Calculated properties

[r2SCAN+D3(BJ)] W3NbS4Te4 [No. 156]: average volume per atom = 21.7 Å³/atom
[PW91] yttrium scandium nitride (YSc4N5) [No. 87]: theoretical electronic band gap = 0.00 eV
[MACE-MPA-0 (machine-learned potential)] Re-Fe-Cu compound Re2FeCu [No. 25], uniaxial strain ε = -1.2% along [001]: average volume per atom = 13.3 Å³/atom
[PET-OMat-S (machine-learned potential)] scandium aluminum nitride (Sc2AlN3) [No. 139] (remark: without LO-TO splitting): highest optical phonon frequency at Γ = 708 cm⁻¹